Computed values

HSE06@PBE run on MoTe2, sheet finished: EA = 3.29 eV
WC run on HfZrS2Se2, sheet, +2% biaxial strain in its plane finished: EA = 5.41 eV
PW91 run on H2MnO2, 2D sheet, isotropic in-plane strain of -1% finished: EA = 1.15 eV
SCAN run on BiInSe3, 2D sheet (remark: doubtful) finished: EA = 4.59 eV
r²SCAN run on SnGeBi4Se8, 2D sheet (remark: doubtful) finished: EA = 5.74 eV
PBEsol+SOC run on GeSb2Te4, 2D sheet, uniaxial strain ε_xx = -1%, x ∥ shortest lattice vector finished: EA = 4.43 eV
HSE run on ZrSe2, 2D sheet finished: EA = 4.94 eV
HSE06@PBE run on ordered InSe0.75S0.25, 2D sheet, isotropic in-plane strain of +0.8% (remark: doubtful) finished: EA = 4.25 eV
revPBE run on CrCl3, 2D sheet finished: EA = 4.82 eV
GGA-PBE run on TiPtSe4, 2D sheet finished: EA = 5.13 eV
GGA-PBEsol run on BaIn2Te4, sheet, on the lattice of BaBi2Te4 finished: EA = 5.11 eV
rev-vdW-DF2 run on NaSbSeTe, sheet, +2.4% uniaxial strain along a shortest lattice vector, other dimensions held finished: EA = 4.68 eV
r²SCAN run on SnO, 2D sheet finished: EA = 2.38 eV
GGA-PBEsol run on As6SSe4Te4, sheet, on the lattice of Sb6SSe4Te4 (remark: doubtful: a control may not isolate what it is meant to, or may not be quite as described) finished: EA = 4.83 eV
HSE06@PBE run on MoS2, 2D sheet finished: EA = 3.72 eV
HSE06@PBE run on In5GaSe6, 2D sheet (remark: doubtful) finished: EA = 4.28 eV